Calculated properties

* Zr2Sc16As6P9S3 (P1), two solute atoms far from each other: PBEsol (remark: doubtful: the reference from which the result counts may be unsound) interaction energy of the pair (negative for attraction) -0.095 eV
* Li12Cu3Se2Br13 (Cm), two solute atoms far from each other: r²SCAN+D3(BJ) (remark: doubtful: it includes the strain energy of another functional's geometry) interaction energy of the pair (negative for attraction) 1.990 eV
* Ga6Al2P2SiSb5 (P1), small pair separation: r²SCAN+rVV10 (remark: doubtful: the reference from which the result counts may be unsound) interaction energy of the pair (negative for attraction) 0.186 eV
* Sr5LuO12 (Cm), small pair separation: SevenNet-l3i5 (machine-learned potential) interaction energy of the pair (negative for attraction) -0.334 eV